r²SCAN gives Ti4CN3 (P4/mmm) (remark: without LO-TO splitting) a highest zone-center phonon of 633 cm-1.

GGA-PBE predicts that hcp Mg (+1.5% biaxial strain in the (0001) plane) (remark: without LO-TO splitting) has a highest zone-center phonon of 259 cm-1. Experimentally, unstrained Mg (hcp, P63/mmc) has a highest zone-centre phonon of 7.23 THz (290 K, Γ3+ mode, from force-constant fit to measured phonon data).

GGA-PBEsol gives PdTi (P4/mmm, tetragonal) (remark: without LO-TO splitting) a highest zone-center phonon of 232 cm-1.

GGA-PBEsol predicts that ScIn2GaN4 (R-3m) (remark: without LO-TO splitting) has a highest zone-center phonon of 609 cm-1.

GGA-PBEsol predicts that NaNbO₂ (P6₃/mmc, hexagonal) (remark: without LO-TO splitting) has a highest zone-center phonon of 685 cm-1.

PET-MAD-S 1.6 (machine-learned potential) predicts that C15 TaV₂ (Fd-3m, cubic) (remark: without LO-TO splitting) has a highest zone-center phonon of 322 cm-1.

LDA gives K₄CdSb₂ (R-3m, rhombohedral) (remark: without LO-TO splitting) a highest zone-center phonon of 227 cm-1.

r²SCAN predicts that hexagonal close-packed Re (remark: without LO-TO splitting) has a highest zone-center phonon of 116 cm-1.

PET-OMAD-S (machine-learned potential) gives α-Ta2C (P-3m1) (at 9 GPa) (remark: without LO-TO splitting) a highest zone-center phonon of 683 cm-1.

GGA-PBEsol gives WRu₂Al (Fm-3m, cubic) (remark: without LO-TO splitting) a highest zone-center phonon of 315 cm-1.

r²SCAN predicts that L12 TaCo3 (Pm-3m) (remark: without LO-TO splitting) has a highest zone-center phonon of 276 cm-1.

GGA-PBEsol gives Zr₂VCN₂ (P3m1, trigonal) (remark: without LO-TO splitting) a highest zone-center phonon of 616 cm-1.